First-principles data

r2SCAN+rVV10 gives the (01-15) facet of Sb1 Sn4 Te3 in R-3m a surface energy of 0.43 J/m². r2SCAN predicts that the (211) facet of In2 Rh6 Si1 in Fm-3m has a work function of 4.66 eV.